DFT results

SiGe7N16 [R-3] was studied in DFT-r2SCAN (remark: doubtful), where its electron effective mass equals 0.53 m_e. Within r2SCAN+rVV10, TlMnSbI6 [P312] is found to have an electron effective mass of 1.29 m_e. Within rev-vdW-DF2, a 2D sheet of Sn₃TiS₈ [No. 10] (2 monolayers) is found to have an electron effective mass of 0.46 m_e. ordered FeGe₄As₁.₅P₂.₅ [No. 1] was studied in DFT-PBEsol, where its electron effective mass equals 0.30 m_e. Within GAM, Al₃B₂As₅ [No. 44] is found to have an electron effective mass of 0.33 m_e. Within SCAN, Pb4SSe3 [C2/m] (remark: doubtful) is found to have an electron effective mass of 0.15 m_e. ordered BiSb₃Te₄.₅S₁.₅ [No. 6] was studied in DFT-r2SCAN, where its electron effective mass equals 0.22 m_e. Ni₂Y₂O₅ [No. 84] was studied in TM, where its electron effective mass equals 2.11 m_e. Within DFT-HSE06, a sheet of CrPS3Te [C2/m] (1 layer) is found to have an electron effective mass of 0.38 m_e. A 2D sheet of MoWTa₂O₁₁ [No. 160] (1 ML) was studied in DFT (LDA), where its electron effective mass equals 0.59 m_e. Ba2CaPbTi4O12 [Fmm2] was studied in HISS, where its electron effective mass equals 0.76 m_e. Lu₂YFr₃S₆ [No. 12] was studied in HISS (remark: doubtful), where its electron effective mass equals 0.41 m_e. Within DFT-r2SCAN, HfGeO₄ [No. 141] is found to have an electron effective mass of 0.47 m_e. Within DFT-r2SCAN, wurtz-stannite GaCd₂AgSe₄ is found to have an electron effective mass of 0.10 m_e. CsPbInBr4Cl2 [C2] was studied in DFT-r2SCAN, where its electron effective mass equals 1.08 m_e. Within rVV10, Sn₃S₅Se [No. 157] is found to have an electron effective mass of 0.36 m_e. Within optB88-vdW, NbCa₂N₃ [No. 15] is found to have an electron effective mass of 0.52 m_e. LaHCl2 [R3m] was studied in r2SCAN+D3(BJ)-ATM+SOC, where its electron effective mass equals 3.57 m_e. PtSe₂Br₂ [No. 12] was studied in rVV10 (remark: doubtful), where its electron effective mass equals 0.59 m_e. Within DFT-r2SCAN, SnTeO5 [C2/c] is found to have an electron effective mass of 0.42 m_e. Within rMS-RPBEl, a 2D sheet of Mg₂SeI₂ [No. 166] (1 ML) is found to have an electron effective mass of 0.31 m_e. ordered CuAl₀.₅Ga₀.₅Br₄ [No. 5] was studied in MN12-L, where its electron effective mass equals 0.38 m_e. BiAs₇Se₁₂ [No. 6] was studied in DFT (LDA), where its electron effective mass equals 0.24 m_e. Cd2Si2Sb3As [C2] was studied in HSE12, where its electron effective mass equals 0.08 m_e.